First-principles data

the aqueous cleavage of the Si-N bond of SiF3-N(SiH3)2 (a cluster model of silicon nitride) by water (helped by F⁻), 3 further explicit waters, etchant at 1 mol/L, associative path by ωB97M-V/C-PCM//B3LYP-D4 (remark: this method missed its lab check; the change with temperature is unreliable; ωB97M-V's Si-N barriers are far below those from measured etch rates) => base-10 logarithm of the per-bond Eyring rate in s⁻¹ at 80 °C and an etchant concentration of 1 mol L⁻¹ 3.4
Si(110):H with one H on every atop site, band of the Si-H stretch of SiH bonded to three Si (3 modes per cell) at the reacting site before the step Si-H* + SiMe3(NMe2) → Si-SiMe3* + HNMe2, in-plane cell area of 1.3 nm² by r2SCAN+rVV10 => harmonic freq. (intensity-weighted avg.) 2143 cm^-1, anharmonic frequency (Morse estimate) 2063 cm^-1, harmonic frequency with H replaced by D 1541 cm^-1